First-principles data

Calculations on Zn₂B₂SiO₇ in P4̄2₁m with r2SCAN (remark: doubtful) yield a hole mass (harmonic mean over directions) of 8.555 m_e.

With PBEsol+D3, we obtain for Cd₄Zn₄Se₇Te in Pmm2 (sheared by +1.5% between the [001] and [100] axes) a hole mass (harmonic mean over directions) of 0.194 m_e.